According to hybrid DFT (HSE06), a (11-20) thin film of ruthenium monoboride (RuB) (≈7 Å thick, Ru → Os substitution at the outermost Ru sites) has a calculated energy band gap of 0.00 eV.
According to hybrid DFT (HSE06), a (11-20) film of Y3C2 (about 7 Å thick, with Lu for the outermost Y) has a calculated energy band gap of 0.00 eV.
According to DFT-PBEsol, Mo₅Ta (P-3m1, no. 164) has a DOS near EF (about ±0.2 eV) of 0.532 states/eV per atom, a Hill-averaged shear modulus GH of 117.6 GPa, a Young's modulus E in the Hill approximation of 307.8 GPa, a stiffness matrix element C11 of 415.6 GPa, a stiffness matrix element C12 of 186.3 GPa and a stiffness matrix element C13 of 201.7 GPa.
At the r2SCAN+SOC level, the (1 0 0) surface plane of Ga₂ZnCuLa (I-4m2, no. 119) (6.4 Å thick film) (remark: doubtful) shows a DOS near EF (about ±0.2 eV) of 0.621 states/eV per atom.
At the SevenNet-l3i5+D3(BJ) (machine-learned potential) level, LaSeO₃F (P2₁/m, no. 11) (remark: without LO-TO splitting) shows a highest optical phonon frequency at Γ of 806 1/cm.
At the DFT-PBEsol level, a neutral Ga-on-vanadium antisite (Ga_{V}) in GaRh₂V (I4/mmm, no. 139) (32-atom simulation cell) shows a DOS near EF (about ±0.4 eV) of 0.812 states/eV per atom, a degree of spin polarisation around EF of 4.20 %, a total magnetization of the cell of 0.449 Bohr magnetons and a maximum local spin moment of 0.241 Bohr magnetons.
According to DFT (LDA), a Ta atom occupying a Ti lattice site (TaTi) (3-fold site) in Ti₈SiC₃ (R-3m, no. 166) (1/16 substitution) (remark: doubtful: it includes the strain energy of another functional's geometry) has a substitution energy of 0.30 eV.
According to HSEsol, a Sn atom occupying a Zr lattice site (SnZr) in ZrGe₂O₆ (C2/c, no. 15) (1/4 substitution) has a calculated widest gap in the density of states around EF of 5.328 eV and a calculated occupied-unoccupied gap of 5.328 eV.